| compound | system | method | remark | core-level O 1s binding-energy shift (relative to the mean line inside the amorphous InGaZn4O7 without the defect) [eV] |
|---|---|---|---|---|
| amorphous HfO2 on amorphous InGaZn4O7 | O atom (bonded to 1 Al at 1.82 Å, 1 Ga at 1.89 Å and 1 In at 2.08 Å; bonded to the added Al; 3.3 Å into the amorphous InGaZn4O7 from the interface) at Al on Zn's site with added H (charge +2; 3.6 Å into the amorphous InGaZn4O7 from the interface) in a stack | r²SCAN ΔSCF on HSE06 geometries | atoms' shifts narrowly missed their lab check; one small model of the interface | 1.25 |